| Formula | System | Method | Remark | Residual outward E_trans of escaped HfBr₂O (est., E_recoil = 18.97 eV) [eV] | Residual outward E_trans of escaped HfBr₂O (est., E_recoil = 23.85 eV) [eV] | Residual outward E_trans of escaped HfBrO (est., E_recoil = 32.91 eV) [eV] |
|---|---|---|---|---|---|---|
| HfO₂(1̄11) (monoclinic), bare then modified, O ⟶ 2 Br at 3.1 nm⁻² | recoil ejection of Hf from the surface, outward normal recoil of Hf (5 Hf-O, 2 Hf-Br surface bonds, depth 2.43 Å below the top atom), cell area 1.31 nm², 0 K | r2SCAN molecular dynamics | not checked against measurements | 1.96 | 5.46 | 9.79 |